Simulation summary

| crystal | case | theory | closest O-Si approach in the cell [Å] | closest Si-Si approach in the cell [Å] |
|---|---|---|---|---|
| Si₂N₂O | N recoil, sinoite lattice with c < b < a, 3-fold Si-coordinated site, cell size 200 atoms, temperature 0 K, knock-on direction ca. 3° from antiparallel to a site-to-neighbour bond, 60° off the vector to a bonded neighbour, 14° off the c axis, N atom 2.5 Å ahead with a lateral offset of 1.1 Å, one simulation with 15.7 eV transferred to the struck atom | r2SCAN molecular dynamics | 1.55 | 2.44 |